{"compound": "Ag2TiTeO6", "space_group": "R3", "method": "DFT (r2SCAN)", "density [g/cm³]": 6.15, "energy above competing phases [meV/atom]": -3, "cohesive energy [eV/atom]": 4.45}
{"compound": "Ag₂GaBO₄", "space_group": "I-4", "method": "DFT (r2SCAN)", "density [g/cm³]": 6.65, "energy above competing phases [meV/atom]": 77, "cohesive energy [eV/atom]": 4.74}
{"compound": "MoRu6In5", "space_group": "Cmmm", "method": "DFT (r2SCAN)", "density [g/cm³]": 10.97, "energy above competing phases [meV/atom]": 134, "cohesive energy [eV/atom]": 4.64, "states at Fermi level [per eV per atom]": 0.48}
{"compound": "Gd₂Ni₂O₅", "space_group": "Ima2", "method": "r2SCAN+U", "density [g/cm³]": 7.59, "energy above competing phases [meV/atom]": 152}
{"compound": "LaMg₄Ir", "space_group": "P3₂21", "method": "DFT (r2SCAN)", "density [g/cm³]": 5.13, "cohesive energy [eV/atom]": 3.28, "states at Fermi level [per eV per atom]": 0.615}
{"compound": "W3Si4", "space_group": "I4mm", "method": "DFT (r2SCAN)", "density [g/cm³]": 11.21, "cohesive energy [eV/atom]": 5.94, "states at Fermi level [per eV per atom]": 0.487}
{"compound": "Mg3NiO4", "space_group": "Pm-3m", "method": "r2SCAN+U", "density [g/cm³]": 4.38, "energy above competing phases [meV/atom]": -5}
{"compound": "Ti₂VNi₁₂Al", "space_group": "P-6m2", "method": "DFT (r2SCAN)", "density [g/cm³]": 8.19, "energy above competing phases [meV/atom]": 5, "cohesive energy [eV/atom]": 4.99, "states at Fermi level [per eV per atom]": 0.18}
{"compound": "Y₂GeAs", "space_group": "Cmcm", "method": "DFT (r2SCAN)", "density [g/cm³]": 5.66, "energy above competing phases [meV/atom]": 19, "cohesive energy [eV/atom]": 5.13, "states at Fermi level [per eV per atom]": 0.32}
{"compound": "K₃Er₄Cu₅Te₁₀", "space_group": "Pmn2₁", "method": "r2SCAN+rVV10", "density [g/cm³]": 6.44, "energy above competing phases [meV/atom]": 12}
{"compound": "Rh₂In₅", "space_group": "C2/m", "method": "DFT (r2SCAN)", "density [g/cm³]": 9.09, "energy above competing phases [meV/atom]": 57, "cohesive energy [eV/atom]": 3.61, "states at Fermi level [per eV per atom]": 0.28}
{"compound": "Hg₃SiS₂F₆", "space_group": "P-3m1", "method": "r2SCAN+rVV10", "density [g/cm³]": 6.59, "energy above competing phases [meV/atom]": 53, "cohesive energy [eV/atom]": 3.53, "observed": "Hg3SiS2F6 (α, orthorhombic): density = 6.57 g/cm³ (direct experimental density)"}
{"compound": "zirconium oxide sulfide (ZrOS)", "space_group": "P2₁3", "method": "r2SCAN+rVV10", "density [g/cm³]": 4.98, "energy above competing phases [meV/atom]": -46, "cohesive energy [eV/atom]": 6.81, "observed": "density = 4.87 g/cm³ (cubic)"}
{"compound": "LuMgCrS₄", "space_group": "Imma", "method": "DFT (r2SCAN)", "density [g/cm³]": 4.26, "energy above competing phases [meV/atom]": 50, "cohesive energy [eV/atom]": 4.70}
{"compound": "rhodium triarsenide (RhAs₃)", "space_group": "Im-3", "method": "DFT (r2SCAN)", "density [g/cm³]": 7.08, "energy above competing phases [meV/atom]": -69, "cohesive energy [eV/atom]": 3.99, "states at Fermi level [per eV per atom]": 0.01, "observed": "density = 7.21 g/cm³ (skutterudite, 298 K, X-ray density)"}
{"compound": "Fe8(AsO4)(PO4)7", "space_group": "P1", "method": "r2SCAN+U", "density [g/cm³]": 2.71, "energy above competing phases [meV/atom]": 32}
{"compound": "GaRuO₄", "space_group": "I4₁md", "method": "DFT (r2SCAN)", "density [g/cm³]": 6.30, "energy above competing phases [meV/atom]": 4, "cohesive energy [eV/atom]": 4.88}
{"compound": "Pb₂₇TiSn₈Te₃₆", "space_group": "Pmm2", "method": "r2SCAN+rVV10", "density [g/cm³]": 7.70, "energy above competing phases [meV/atom]": 20, "cohesive energy [eV/atom]": 3.31}
{"compound": "Mg₂CdSe₃", "space_group": "Cc", "method": "DFT (r2SCAN)", "density [g/cm³]": 4.08, "energy above competing phases [meV/atom]": 4, "cohesive energy [eV/atom]": 3.25}
{"compound": "Zr₉W₄B", "space_group": "P6₃/mmc", "method": "DFT (r2SCAN)", "density [g/cm³]": 9.33, "energy above competing phases [meV/atom]": 58, "cohesive energy [eV/atom]": 6.49, "states at Fermi level [per eV per atom]": 0.71}
{"compound": "Mg₂ScTaO₆", "space_group": "R3", "method": "DFT (r2SCAN)", "density [g/cm³]": 5.61, "energy above competing phases [meV/atom]": 15, "cohesive energy [eV/atom]": 6.52}
{"compound": "Ba₃Fe₃NbSi₂O₁₄", "space_group": "P321", "method": "r2SCAN+U", "density [g/cm³]": 4.73, "energy above competing phases [meV/atom]": 3}
{"compound": "PdSi₂₉N₄₀", "space_group": "P1", "method": "DFT (r2SCAN)", "density [g/cm³]": 3.34, "energy above competing phases [meV/atom]": 85, "cohesive energy [eV/atom]": 5.88}
{"compound": "(SF₆)₇(TeF₆)", "space_group": "Im-3m", "method": "rev-vdW-DF2", "density [g/cm³]": 2.49, "energy above competing phases [meV/atom]": 10}
{"compound": "Heusler Ru₂FeSi", "method": "r2SCAN+rVV10", "density [g/cm³]": 9.45, "energy above competing phases [meV/atom]": -72, "cohesive energy [eV/atom]": 6.24, "states at Fermi level [per eV per atom]": 0.51}
{"compound": "C₅N₄", "space_group": "R3c", "method": "r2SCAN+rVV10", "density [g/cm³]": 1.55, "energy above competing phases [meV/atom]": 760, "cohesive energy [eV/atom]": 5.68}
{"compound": "aurous cyanide (AuCN)", "space_group": "P6mm", "method": "r2SCAN+rVV10", "density [g/cm³]": 7.62, "energy above competing phases [meV/atom]": 396, "cohesive energy [eV/atom]": 5.06, "observed": "density = 7.14 g/cm³ (hexagonal)"}
{"compound": "KGe₂N₃", "space_group": "Cmc2₁", "method": "DFT (r2SCAN)", "density [g/cm³]": 4.80, "energy above competing phases [meV/atom]": -69, "cohesive energy [eV/atom]": 4.09}
{"compound": "La4Co3O9", "space_group": "Pnma", "method": "DFT (r2SCAN)", "density [g/cm³]": 6.67, "energy above competing phases [meV/atom]": 43, "cohesive energy [eV/atom]": 6.17}
{"compound": "strontium orthoborate (Sr₃(BO₃)₂)", "space_group": "C2/m", "method": "DFT (r2SCAN)", "density [g/cm³]": 4.31, "energy above competing phases [meV/atom]": 49, "cohesive energy [eV/atom]": 6.21}
{"compound": "Ba2ZnSb2", "space_group": "Ibam", "method": "DFT (r2SCAN)", "density [g/cm³]": 5.35, "energy above competing phases [meV/atom]": -64, "cohesive energy [eV/atom]": 3.20}
{"compound": "ScRh3B", "space_group": "Pm-3m", "method": "r2SCAN+rVV10", "density [g/cm³]": 8.91, "energy above competing phases [meV/atom]": -22, "cohesive energy [eV/atom]": 6.39, "states at Fermi level [per eV per atom]": 0.66}